Calculated properties

Calculations on AlPbTi$_6$ (P-6m2) with r²SCAN (remark: doubtful: the average over energy may be far from the value at the Fermi level itself, and can even change the other way) yield a density of states N(E) averaged over approximately E$_F$ ± 0.2 eV of 0.807 states/eV per atom.

Calculations on Ni$_{15}$Pt (P-6m2) with SevenNet-l3i5 (machine-learned potential) yield a frequency of the lowest Γ-point optical mode (negative values denote imaginary frequencies) of 78.51 cm⁻¹.

Calculations on Au$_2$CuSn$_4$ (R-3m) (on the lattice of Au2AgSn4) with optB88-vdW yield a calculated bandgap energy of 0.00 eV.

With MGGAC, we obtain for CdPb$_3$S$_6$Sn$_2$ (C2/m) a calculated minimum vertical band gap of 0.279 eV.

With PBEsol, we obtain for Hf$_3$Y$_4$ (I4/mmm) a density of states N(E) averaged over approximately E$_F$ ± 0.2 eV of 1.564 states/eV per atom, a Hill shear modulus of 28.99 GPa, a Hill-averaged Young's modulus of 74.52 GPa, a stiffness matrix element C11 of 112.1 GPa, a stiffness matrix element C12 of 16.63 GPa and a stiffness matrix element C13 of 47.00 GPa.

Calculations on Pb2ZrO4 (I4/mmm) with MS1 yield a calculated bandgap energy of 2.05 eV.

With r2SCAN+D3(BJ), we obtain for Cu$_2$Se$_3$ (R-3m) a density of states N(E) averaged over approximately E$_F$ ± 0.2 eV of 0.552 states/eV per atom.

Calculations on BeCd$_3$Mg$_2$Te$_6$ (P3m1) (-0.5% biaxial strain in the (0001) plane) with HSE06 yield an electron effective mass m* of 0.15 m_e.

With PBEsol+SOC, we obtain for AsCrS$_4$ (C2/m) (started as C2) a largest on-site spin moment of 2.766 μ_B and a max. abs. orbital moment on a single atom of 0.021 μ_B.

With r²SCAN, we obtain for SrIn2SnO6 (R-3) (-0.5% biaxial strain in the (0001) plane) an electron effective mass m* of 0.34 m_e.

Calculations on Cl$_4$I$_2$Rb$_2$Te (I4/m) with r²SCAN yield a frequency of the lowest Γ-point optical mode (negative values denote imaginary frequencies) of 30.53 cm⁻¹.

With BEEF-vdW, we obtain for MnPt$_9$Ta$_2$ (P4/mmm) (on the lattice of Zr2MnPt9) a magnetic moment of 0.42 Bohr magnetons per atom.

Calculations on HfTiZr4In4 (P4/m) with PBEsol yield a frequency of the lowest Γ-point optical mode (negative values denote imaginary frequencies) of 66.63 cm⁻¹.

With LDA, we obtain for O$_8$Si$_2$SnZr (I-4) (+1.5% biaxial strain in the (001) plane) (remark: doubtful) a hole effective mass (harmonic mean over directions) of 1.562 m_e.

With HSE06, we obtain for As$_2$CdCs$_4$ (R-3m) a bulk modulus K of 12 GPa.

Calculations on Nb$_4$Ta$_5$ (Fmmm) (-2.25% uniaxial strain along [010], other dimensions held) with r²SCAN yield a mean nearest-neighbour distance of 2.823 angstrom, a minimum distance from Ta to its nearest neighbors of 2.824 angstrom and a distance from tantalum to the furthest atom in its first coordination sphere of 2.862 angstrom.